DFT results

Task: estimate the PET-OMat-S (machine-learned potential) result for a neutral Nb-on-W antisite in TiNbW2Al12 (space group Pmmm) (32-atom cell, from the pure elements).
Answer: ΔE_f -1.08 eV

Q: What does HSEsol give for the (100) surface of MnAuAg (space group I4mm) (5.0 Å film) (remark: doubtful: it includes the strain energy of another functional's geometry)?
A: The surface formation energy is 1.39 J/m^2.

Task: estimate the PBEsol+SOC result for MgTaRh2 (space group P4/mmm).
Answer: V/N 15.4 Å^3/atom

Task: estimate the PET-OMat-S (machine-learned potential) result for SnHgMg2S3Te (space group Imm2, #44) (remark: doubtful: the cell and its end members may not have kept one structure).
Answer: energy of mixing ΔE_mix (reference states: Hg2Mg2S3Te and Sn2Mg2S3Te, both in space group P4mm) 6.737 meV atom⁻¹

Q: What does PET-OMAD-S (machine-learned potential) give for In4PAsSb2 (space group Amm2, #38)?
A: The elastic Debye temperature θ_D is 211.9 K.

Task: estimate the DFT-r2SCAN result for Ta2WC3(0 0 1) (space group I4/mmm, #139) (d_slab = 13.2 Å).
Answer: WF 3.81 eV

Task: estimate the DFT-r2SCAN result for B substituting for Ge in Sr2GeO4 (space group P2_1/c, #14) (site fraction 1/4).
Answer: total magnetic moment per cell 1 μ_B and highest spin moment of any atom 0.499 μ_B

Q: What does DFT-r2SCAN give for BaZrSiO5 (space group C2/c, #15)?
A: The unit-cell parameter a is 7.049 angstrom, the b is 9.432 angstrom and the c-axis length is 7.565 angstrom.

Q: What does DFT-PBEsol give for As substituting for S in MgHgS2 (space group I-42d, #122) (site fraction 1/16) (remark: doubtful)?
A: The computed widest gap in the density of states around E_F is 0.780 eV.

Task: estimate the DFT-HSE06 result for Cd substituting for Zn in Zn2Al7 (space group P-31m, #162) (site fraction 1/6).
Answer: substitutional energy 0.41 eV

Q: What does SCAN give for InVO4 (space group I4_1/a, #88)?
A: The E_form is -2.28 eV/atom.

Task: estimate the DFT-r2SCAN result for SnSi4C(1 0 0) (space group Imm2, #44) (d_slab = 5.4 Å).
Answer: WF 5.07 eV

Q: What does DFT (LDA) give for the (010) surface of Ca4PBr5 (space group C2/m) (4.2 Å film)?
A: The conduction band minimum below the vacuum level is 3.29 eV.

Task: estimate the DFT (LDA) result for IrAgCu2Al4 (space group P3m1, #156).
Answer: density of electronic states g(E) within roughly 0.4 eV on either side of the Fermi level 0.239 states/eV per atom

Q: What does vdW-DF2 give for the (001) surface of La3Co (space group Pnma) (16.2 Å film) (remark: doubtful: it includes the strain energy of another functional's geometry)?
A: The surface formation energy is 0.73 J/m^2.

Task: estimate the DFT-r2SCAN result for the (100) surface of Zr2N2O (space group I4/mmm) (10.0 Å film).
Answer: conduction band minimum below the vacuum level 2.39 eV

Q: What does PBEsol+DMFT give for L12 Fe3Pt (space group Pm-3m, #221)?
A: The maximum dynamically screened moment of a d shell in the paramagnetic state is 2.274 μ_B and the maximum equal-time d-shell moment is 2.642 μ_B.

Q: What does DFT-HSE06 give for N substituting for O (next to 1 Zn) in Sr2ZnO3 (space group Immm) (1 in 15)?
A: The computed widest gap in the density of states around E_F is 1.967 eV, the computed highest occupied to lowest unoccupied eigenvalue gap is 1.967 eV, the total magnetic moment per cell is 1 μ_B and the highest spin moment of any atom is 0.698 μ_B.

Q: What does DFT-PBEsol give for RbLiBr2(1 0 0) (space group Immm, #71) (d_slab = 6.4 Å)?
A: The ionization potential is 5.78 eV.

Task: estimate the DFT-r2SCAN result for Rb2TeCl2Br4 (space group I4/m, #87).
Answer: effective mass of electrons 0.48 mₑ

Task: estimate the DFT-HSE06 result for a sheet of CrOCl (space group Pmmn) (1 layer).
Answer: highest spin moment of any atom 2.938 μ_B

Task: estimate the mBEEF result for a neutral Te vacancy in Cu2Te (space group C2/m) (24-atom cell, Te-rich) (remark: doubtful: it includes the strain energy of another functional's geometry).
Answer: ΔE_f 1.46 eV

Q: What does DFT-PBEsol give for HfTaN (space group P4/nmm, #129)?
A: The second-order elastic constant C33 is 446.3 GPa, the second-order elastic constant C44 is 113.8 GPa, the Hill-averaged Poisson ratio is 0.298, the aggregate compressional wave velocity V_P is 5.100 km s⁻¹, the isotropic aggregate V_S is 2.737 km s⁻¹ and the elastic Debye temperature θ_D is 378.9 K.

Task: estimate the HSEsol result for MgScPt6 (space group P4/mmm, #123).
Answer: computed bandgap energy 0.00 eV